First-principles data

Within HSE06, a (010) slab of Pd-Ni-Zn compound Pd3NiZn2 (Cmmm, no. 65) (19.0 Å film) is found to have a density of states N(E) averaged over approximately E_F ± 0.2 eV of 0.223 states/eV per atom and a largest atomic spin magnetic moment of 1.044 μB.
Zr4PtCu (I422) was studied in r2SCAN+SOC, where its density of states N(E) averaged over approximately E_F ± 0.2 eV equals 1.024 states/eV per atom.
SnNiRhLaSb (P4/nmm, no. 129) was studied in r2SCAN (remark: doubtful), where its density of states N(E) averaged over approximately E_F ± 0.2 eV equals 0.622 states/eV per atom.
ZrTi2Nb2N5 (I4mm) was studied in r2SCAN, where its density of states N(E) averaged over approximately E_F ± 0.2 eV equals 0.400 states/eV per atom.
A (100)-oriented slab of Pd-Au-Ag compound PdAuAg (about 9 Å thick (on the ordered crystal's own axes), with Cu for the outermost Ag) was studied in r2SCAN, where its density of states N(E) averaged over approximately E_F ± 0.2 eV equals 0.350 states/eV per atom.
The (110) surface of ZrTi2C3 (I4/mmm) (8.9 Å film) was studied in BEEF-vdW, where its density of states N(E) averaged over approximately E_F ± 0.2 eV equals 0.187 states/eV per atom.
The (001) surface of AuSn4Sb (C2/c) (11.8 Å film) was studied in HSE06, where its density of states N(E) averaged over approximately E_F ± 0.2 eV equals 0.397 states/eV per atom.
Within MS-B86bl, a (0001) slab of tantalum aluminum silicide TaAlSi (P3212, no. 153) (9.0 Å film) is found to have a density of states N(E) averaged over approximately E_F ± 0.2 eV of 0.575 states/eV per atom.
the lanthanum bismuth telluride La2BiTe (R-3m, no. 166) was studied in r2SCAN+D4, where its density of states N(E) averaged over approximately E_F ± 0.2 eV equals 0.474 states/eV per atom and its mean carrier speed at the Fermi energy equals 5.638 10⁵ m/s.
Within r2SCAN+SOC, Sc3GeS2 (11-20) (P-3m1, no. 164) (7.4 Å film) is found to have a density of states N(E) averaged over approximately E_F ± 0.2 eV of 0.477 states/eV per atom.
Within vdW-DF-cx, a (11-20) slab of Ni-Au-Cu-Sn compound Ni2Au3CuSn6 (P-31m, no. 162) (10.7 Å film) (remark: doubtful) is found to have a density of states N(E) averaged over approximately E_F ± 0.2 eV of 0.548 states/eV per atom.
Within LDA, a (010) slab of Sc-Pd-Ag compound ScPdAg (Cmcm, no. 63) (13.7 Å film) is found to have a density of states N(E) averaged over approximately E_F ± 0.2 eV of 0.696 states/eV per atom.